First-principles data

We ran HSE06 on r2SCAN+rVV10 geometries on a free-standing (001) film of 6 cation layers cut from tetragonal (P42/nmc) HfO2 (indexed on a 3.6 × 3.6 × 5.2 Å cell, with 2 HF taken up on each face per 25 Å² cell) (remark: not checked against measurements) and found that its energy of the crystal that it was cut from relative to the bulk monoclinic (P21/c) phase is 154.7 meV per cation.

We ran r2SCAN on r2SCAN+rVV10 geometries on a substrate-free Hf0.5Zr0.5O2 film 6 cation layers thick, cut parallel to the (110) plane of the tetragonal P42/nmc crystal (orientation referred to a 3.6 Å × 3.6 Å × 5.2 Å cell, cation planes alternately Hf and Zr, 1 surface O per 26 Å² on each face replaced with 2 Cl apiece) (remark: not checked against measurements) and found that its energy of the crystal that it was cut from relative to the bulk monoclinic (P21/c) phase is 114.1 meV per cation.

We ran r2SCAN on r2SCAN+rVV10 geometries on a substrate-free ZrO2 film 8 cation layers thick, cut parallel to the (110) plane of the tetragonal P42/nmc crystal (Miller indices refer to a 3.6 × 3.6 × 5.2 Å cell, 2 O per 26 Å² cell on each surface replaced by 2 F each) (remark: not checked against measurements) and found that its energy of the crystal that it was cut from relative to the bulk monoclinic (P21/c) phase is 79.8 meV per cation.